Computed values

Crystal & Space group & System & Theory & Remark & Result \\
\hline
originally bare monoclinic HfO$_{2}$($\bar{1}$11) to which HBr has been added at 10.7 per nm² & - & recoil ejection of H3O from the surface, 6.125 eV recoil of H$_{3}$O as a whole along the outward surface normal, no covalent bonds to the surface, O 1.57 Å below the highest atom, 1.31 nm² cell, 0 K, single trajectory & r2SCAN molecular dynamics & - & magnetisation integrated within the H$_{3}$O group's atomic spheres at t = 6.71 fs 0.00 Bohr magnetons; magnetisation integrated within the H$_{3}$O group's atomic spheres at t = 13.71 fs 0.00 Bohr magnetons; magnetisation integrated within the H$_{3}$O group's atomic spheres at t = 20.67 fs 0.00 Bohr magnetons; magnetisation integrated within the H$_{3}$O group's atomic spheres at t = 27.59 fs 0.00 Bohr magnetons; magnetisation integrated within the H$_{3}$O group's atomic spheres at t = 34.38 fs 0.00 Bohr magnetons; magnetisation integrated within the H$_{3}$O group's atomic spheres at t = 42.41 fs 0.00 Bohr magnetons \\
α-cristobalite SiO$_{2}$(101) at 4.9 NH$_{2}$/nm² & - & etch step (*O)3Si(OH) + H2O(g) → (*O)2Si(OH)2 + *OH (H2O breaking the Si-O back bond, with a neighbouring group of the surface as the proton's relay), periodic slab with a lateral area of 1.63 nm² & r2SCAN+rVV10 & not checked against measurements; the surface is metastable, as it has a lower form & binding energy of the reactant to the surface (negative if bound) -0.58 eV; product energy minus the sum of the isolated reactant energies -0.07 eV; energy of reaction from isolated reactants to product at the most favorable site sampled -0.14 eV \\
a-In–Ga–Zn–O with cation ratio In:Ga:Zn = 1:1:4 & - & Zn atom (bonded to 4 O; 3.56 Å from the defect) at an O vacancy with one H 2.9 Å away (charge -1; as H on metal; the missing O was bonded to 4 Zn; the metals nearest to the vacant site are Zn at 1.1 Å, Zn at 1.6 Å, Zn at 2.2 Å, Zn at 3.2 Å and Zn at 3.3 Å) & r2SCAN meta-GGA & not checked against measurements; a learned potential made the glass; metals trap two of the electrons, and in HSE06 such forms are almost never as stable as charge +1; includes a lasting rearrangement of the glass; without the cell's charged background, about 0.2 eV higher per unit of positive charge; with the core hole its sign may differ & Zn 1s binding energy shift without final-state effects, relative to the Zn average in the defect-free film -0.38 eV; defect-induced initial-state shift in the Zn 1s binding energy of the same atom -0.04 eV \\
HfZrO4 & Pc & C on O's site next to Ti on Hf's site, polar orthorhombic phase, Hf and Zr in alternate (001) planes, charge -2, at a 4-fold site of O, C1 symmetry, atom: the defect's C, with 1 Ti, 2 Zr, 1 Hf and 4 O as neighbours & r2SCAN meta-GGA & - & highest local vibrational mode (LVM) frequency with only this atom allowed to move 807 cm⁻¹; second-highest vibrational wavenumber from the single-atom partial Hessian (all other atoms frozen) 639 cm⁻¹; ν̃_E (softest axis, all other atoms fixed) 584 cm⁻¹ \\